Computed values

formula  space group  theory  formation energy from the elements [eV per atom]
Ru2RhPt intermetallic  P4mm, no. 99  PET-MAD-S 1.6 (machine-learned potential)  0.0